Simulation summary

| formula | case | method | remark | result |
|---|---|---|---|---|
| intact Al–O bond close to the Al2SiO5/GaN(0001) interface | 1.4 Å into the amorphous Al2SiO5 from interface 1, the Ga face, (0001), of GaN against Al2SiO5, total charge 0, reaction: among the atoms of Al-O + HF, a step that breaks O-H, O-Al, O-Al, Al-F, Al-O and Al-F and forms O-H, Al-O, Al-F and Al-O | DFT (r2SCAN) | one path at one site in one model; a more direct path may be much lower; an end point may not be fully relaxed; more than one step, with one saddle converged; not checked against measurements | ΔETS vs. neutral site + HF(g) 1.29 eV |
| near-interface V_O, SiO2 on Si-strained Si0.75Ge0.25(001) | 5.7 Å into the amorphous SiO2 from interface 1, total charge 0, reaction: Si-Si + HF → Si-F + H-Si | r²SCAN+rVV10 | one path at one site in one model; not checked against measurements | ΔETS vs. neutral site + HF(g) 1.03 eV; relative energy of the final state (zero: separated neutral site and HF gas molecule) -2.69 eV |
| normal Si-N bond close to the Si(001)/Si3N4 interface | 0.5 Å into the Si from interface 1, total charge 0, reaction: among the atoms of Si-N + HF, a step that breaks F-H and forms Si-F and N-H | DFT (r2SCAN) | one path at one site in one model; a more direct path may be much lower; not checked against measurements | ΔETS vs. neutral site + HF(g) 0.51 eV |